DFT results

compound	space group	functional	result
orthorhombic K3Pd2H4	Cmcm	HSE06 hybrid DFT	calculated band gap 0.00 eV
rhombohedral BiAlO3	-	r2SCAN shifted to the HSE06 gap+SOC	n⊥c (λ = 589 nm) 2.48; refractive index along the c axis at 589 nm 2.39